intralayer W interstitial in freestanding monolayer 2H-WSe2 under 2% biaxial compressive strain
functional: HSE06
remark: the same atoms are lower as another defect; not checked against measurements
zero-charge defect formation energy, bcc tungsten metal reservoir: 6.86 eV
formation energy of the neutral defect under W-rich conditions: 6.86 eV
formation energy of the neutral defect under Se-rich conditions: 8.77 eV

a Si dangling bond (backed by three C) with added H near the interface of nitrided SiO2 on the polar faces of 4H-SiC, 0.7 Å into the 4H-SiC from interface 1, the Si face, (0001), of 4H-SiC against nitrided SiO2
functional: r2SCAN
remark: one site in one model; shallow levels aren't counted; a lower structure may be missing
stable net charge throughout the forbidden gap of the 4H polytype of SiC: 0.00 e

alpha-Ga2O3 (R-3c), Ti on Ga's site, charge +1, no free-carrier scattering, 1e20 defects/cm³, averaged over directions
functional: PBEsol (partly with r2SCAN force constants) + T-matrix and Boltzmann transport
remark: the same calculation in r2SCAN missed its lab check on dopants that give free carriers; the defect's scattering is probably a little low
relative reduction in κph (300 K): 3.4 %
additional thermal resistivity at room temperature: 2.3 m K/kW

Al vacancy on Al-terminated L10 TiAl(100), ideal cut, lowest-energy termination
functional: RPBE
remark: not checked against measurements; uses lower magnetic states in which it wasn't relaxed
effective formation energy at 300 °C relative to the stoichiometric bulk crystal: 0.86 eV

atomic N on F-precovered Ir(211) (11.0 F/nm²), 1.09 nm² cell
functional: r2SCAN+rVV10//rev-vdW-DF2
remark: the same calculation in rev-vdW-DF2 missed its lab check on clean surfaces; the layer rearranges into a higher form than its reference, and a lower one may exist
E_f (vs. NH3(g), H2(g)): 1.70 eV
change in adsorption energy relative to the clean surface (positive = weaker binding): 1.47 eV

cleavage of chlorine from surface-bound SiBr3Cl, with SiBr3 and Cl both staying adsorbed, on Mo3Si(110) terminated by silicon
functional: rev-vdW-DF2
remark: DFT didn't follow the whole path
Cl–Si distance in the transition state, breaking bond: 2.12 Å
magnitude of the imaginary frequency at the transition state in the rigid-slab approximation: 67 1/cm
q_Bader(ads) at the TS: -0.23 e
zero-point energy contribution to the forward activation barrier: -0.02 eV

ordered Hf0.5Zr0.5O2 (Pc, No. 7), copper incorporated on the hafnium sublattice, net spin 4 μB at charge +1 and 3 μB at charge 0
functional: r2SCAN + one-dimensional multiphonon theory with HSE06 coupling
remark: one charge is never the lowest (negative U); the same atoms are lower as another defect; the spin is unsure; one charge would lose its carrier to a band; the host also self-traps holes; from an extrapolated curve; such values missed their lab check badly, and real capture can be far faster
direct MPE hole capture cross section at room temperature (initial charge 0): 2.5e-19 cm²

the gas-phase reaction NbHF4 → NbF4 + H
functional: PBE0-D3(BJ)
remark: not checked against measurements
bond-breaking enthalpy at 298 K: 221.9 kJ/mol
entropy of reaction at 298 K and 1 bar: 117 J/(mol K)

RuCp2 adsorbed on amorphous SiO2 with 4.1 OH per nm², coverage 0.69 per nm², intact
functional: RPA@PBEsol//r2SCAN+rVV10
remark: not checked against measurements; one small patch, and a learned potential made the glass; the surface is metastable, as it has a lower form
adsorbate binding energy Eb (more negative = stronger binding): -0.75 eV

isolated neutral Zn–Zn atom pair, lowest electronic state found, spin-unrestricted
functional: scalar-relativistic Hartree-Fock
remark: unlike r2SCAN's
net number of unpaired electrons at 0.5 Å: 0.00
net number of unpaired electrons at 0.7 Å: 2
net number of unpaired electrons at 0.9 Å: 4
net number of unpaired electrons at 1.5 Å: 2
net number of unpaired electrons at 1.6 Å: 2

Si-Si scission by H2F3⁻(aq) (Si model cluster: Si(SiH3)F2-SiH3), 3 further explicit waters, etchant at 1 mol/L, associative path
functional: r2SCAN-D4/SMD//B3LYP-D4
remark: this method missed its lab check
ΔGRC relative to isolated reactants (T = 25 °C): 15.6 kJ/mol
G(first intermediate, adduct) − G(separated reactants) at 25 °C: -7.4 kJ/mol
G(INT2) − G(separated reactants) at 25 °C (bond broken, new group on the center): 55.4 kJ/mol
free energy of TS3 with respect to the isolated reactants at 25 °C for Si–F bond formation with 3 hydrogen transfers: 47.4 kJ/mol
ΔG of the product complex vs. separated reactants (25 °C): -127.5 kJ/mol

first intermediate in the aqueous cleavage of the Si-O bond of Si(OH)2-O in the ring Si(OH)2O(SiH2O)4 (a cluster model of SiO2) by HF with H3O⁺, 3 further explicit waters, etchant at 1 mol/L, its parts already together, associative path; at this point: adduct
functional: B3LYP-D4/C-PCM
Si–O(leaving group) distance: 1.767 Å
length of the new Si-F bond: 1.726 Å
angle θ between the newly formed bond and the bond to the leaving group (LG): 176 deg

AlH2F_ads on tungsten (110)
functional: detailed balance with unit sticking on r2SCAN+rVV10//rev-vdW-DF2
remark: the same calculation in rev-vdW-DF2 missed its lab check on binding energies; some starts fell apart, so it may be short-lived
log10 of the thermal desorption rate constant k_des in s⁻¹ at 200 °C: -23.1
log10 of the thermal desorption rate constant k_des in s⁻¹ at 300 °C: -16.2
log10 of the thermal desorption rate constant k_des in s⁻¹ at 400 °C: -11.4

the aqueous cleavage of the Si-N bond of Si(NH2)2F-NHSiH3 (a cluster model of silicon nitride) by H2SO4, 3 further explicit waters, etchant at 1 mol/L, its parts already together, associative path
functional: LC-ωPBE-D3(BJ)/SMD//B3LYP-D4
remark: this method missed its lab check; in ωB97M-V/SMD it lies below a neighboring minimum, so is no barrier from that side
ΔG‡(TS2, H transfer) measured from the separated reactants at 25 °C: -36.9 kJ/mol
ΔG(TS3, H transfer) vs. separated reactants at 25 °C: -56.4 kJ/mol
Gibbs free energy of TS5 (H transfer) relative to the separated reactants at 25 °C: -81.0 kJ/mol

uncovered monoclinic HfO2 (-111), reaction Hf* + H(Me2amd)(g) → Hf(Me2amd)* + H* (on O) (Me2amd = N,N'-dimethylacetamidinate) at a top Hf atom (originally bonded to 6 O), 1.31 nm² cell
functional: RPBE//r2SCAN+rVV10
remark: not checked against measurements
ΔE_uptake of the ligand: -0.49 eV

interstitial O at the asymmetric 53° (12 -10 -2 3)/(-4 -6 10 13) grain boundary in hcp Ru, site ranked 12 of 161 from the most stable by a learned potential, 0.77 solute atoms per nm²
functional: PBEsol + Landauer transport
remark: the same calculation in r2SCAN missed its lab check on pure metals' clean boundaries; it moved off that site as it relaxed
excess specific resistance relative to the clean boundary: 0.013 fΩ m²
resistance–area product (RA): 0.800 fΩ m²
mean electron reflection probability, (12 -10 -2 3)-grain side: 52.2 %
mean electron reflection probability, (-4 -6 10 13)-grain side: 59.4 %
conductance per area from the Landauer formula: 0.6974 ×10¹⁵ S/m²